| crystal | system | theory | remark | base-10 logarithm of the reverse rate coefficient in s⁻¹ at 250 °C | log10 of the reactive sticking probability at 250 °C |
|---|---|---|---|---|---|
| bare Ru(0001) | reaction RuO4 → RuO3* + O* at a full inhibitor layer of ethanethiol (bound by EtSH → C2H5S* + ½ H2; 6.3 per nm²), less one molecule per cell,, 1.57 nm² cell, gas at 10 Pa | transition-state theory on rev-vdW-DF2//r²SCAN+rVV10 | not checked against measurements; an unconfirmed saddle; the inhibitors move aside, over an unknown barrier; with estimated vibrations | 2.6 | 0.0 |